DFT results

DFT-r2SCAN predicts that a neutral vacant Cr site in RhCrHf2 (space group P4/mmm) (32 atoms per supercell) has an avg. 1NN radial relaxation around the defect (+ outward, − inward) of -0.073 angstrom and a maximum displacement of a host atom from its unrelaxed position of 0.081 angstrom.
DFT-r2SCAN gives neutral Al on the Pt site in Al9CuAgPt (space group P4mm) (48 atoms per supercell) an avg. 1NN radial relaxation around the defect (+ outward, − inward) of 0.031 angstrom and a maximum displacement of a host atom from its unrelaxed position of 0.065 angstrom.
DFT-r2SCAN gives neutral Au on the K site (site 3 of 3) in Au2K3RbP2 (space group Pm) (32 atoms per supercell) an avg. 1NN radial relaxation around the defect (+ outward, − inward) of -0.116 angstrom and a maximum displacement of a host atom from its unrelaxed position of 0.663 angstrom.
DFT-r2SCAN gives a neutral vacant Y site (next to 7 Pd, 6 Y and 1 Zn) in ZnPd2Y3 (space group P-3m1) (36 atoms per supercell) an avg. 1NN radial relaxation around the defect (+ outward, − inward) of 0.031 angstrom and a maximum displacement of a host atom from its unrelaxed position of 0.530 angstrom.